First-principles data

MS1 predicts that hexagonal Ti₂NiAl₃ [P6₃/mmc, #194] (remark: doubtful: it includes the strain energy of another functional's geometry) has a formation energy of -0.51 eV per atom.

r2SCAN gives the (110) tetragonal Hf₅Rh₄Cu surface [P4/mmm, #123] (9.2 Å film) a density of states N(E) averaged over approximately E_F ± 0.2 eV of 0.617 states/eV per atom.